Compound & System & Theory & Remark & in-plane IR intensity per cell (x + y) [km/mol] \\
\hline
OH-terminated α-cristobalite SiO$_{2}$(101) with 4.9 single Si-OH groups per nm² & band of the O-H stretch of hydrogen-bonded OH bonded to Si (one mode per cell) at the reacting site after the step O-H* + Hf(NEt2)4 → O-Hf(NEt2)3* + HNEt2, cell covering 1.6 square nanometres & DFT-PBEsol & not checked against measurements; the product may have lower forms; rough, from few k-points & 2500 \\